{"formula": "Al(111) substrate with a pseudomorphic Au coating", "xc": "r2SCAN+rVV10", "biaxial misfit strain (positive if stretched) (against its own fcc (111)) [%]": -2.7}
{"formula": "Al(111) substrate with a pseudomorphic Ti coating", "xc": "r2SCAN+rVV10", "biaxial misfit strain (positive if stretched) (against its own hcp (0001)) [%]": -3.7}
{"formula": "pseudomorphic Ir on Ti(0001)", "xc": "r2SCAN+rVV10", "biaxial misfit strain (positive if stretched) (against its own fcc (111)) [%]": 8.0}
{"formula": "pseudomorphic Au on Rh(110)", "xc": "r2SCAN+rVV10", "biaxial misfit strain (positive if stretched) (against its own fcc (110)) [%]": -7.6}
{"formula": "Ta(100) substrate with a pseudomorphic Al coating", "xc": "r2SCAN+rVV10", "biaxial misfit strain (positive if stretched) (against its own fcc (100)) [%]": 16.8, "biaxial misfit strain (positive if stretched) (against bcc (100) at the same volume per atom) [%]": 4.0}
{"formula": "pseudomorphic Al on V(100)", "xc": "r2SCAN+rVV10", "biaxial misfit strain (positive if stretched) (against its own fcc (100)) [%]": 5.5}
{"formula": "Pt(110) substrate with a pseudomorphic Ni coating", "xc": "r2SCAN+rVV10", "biaxial misfit strain (positive if stretched) (against its own fcc (110)) [%]": 13.3}
{"formula": "Nb(100) substrate with a pseudomorphic Ti coating", "xc": "r2SCAN+rVV10", "biaxial misfit strain (positive if stretched) (against bcc (100) at the same volume per atom) [%]": 1.3}
{"formula": "Au(111) substrate with a pseudomorphic Cu coating", "xc": "r2SCAN+rVV10", "biaxial misfit strain (positive if stretched) (against its own fcc (111)) [%]": 15.2}
{"formula": "pseudomorphic Rh on Zn(0001)", "xc": "r2SCAN+rVV10", "biaxial misfit strain (positive if stretched) (against its own fcc (111)) [%]": -3.1}
{"formula": "Pt(100) substrate with a pseudomorphic Ag coating", "xc": "r2SCAN+rVV10", "biaxial misfit strain (positive if stretched) (against its own fcc (100)) [%]": -3.7}
{"formula": "pseudomorphic Ti on monolayer MoS2", "xc": "r2SCAN+rVV10", "biaxial misfit strain (positive if stretched) (against its own hcp (0001)) [%]": 8.3}
{"formula": "pseudomorphic Ir on Pd(100)", "xc": "r2SCAN+rVV10", "biaxial misfit strain (positive if stretched) (against its own fcc (100)) [%]": 1.5}
{"formula": "Ag(110) substrate with a pseudomorphic Rh coating", "xc": "r2SCAN+rVV10", "biaxial misfit strain (positive if stretched) (against its own fcc (110)) [%]": 7.6}
{"formula": "Mo(100) substrate with a pseudomorphic Co coating", "xc": "r2SCAN+rVV10", "biaxial misfit strain (positive if stretched) (against bcc (100) at the same volume per atom) [%]": 13.8}
{"formula": "epitaxial Co film lattice-matched in plane to bare Ta-terminated θ-TaN(0001)", "xc": "r2SCAN+rVV10", "biaxial misfit strain (positive if stretched) (against its own hcp (0001)) [%]": 18.9}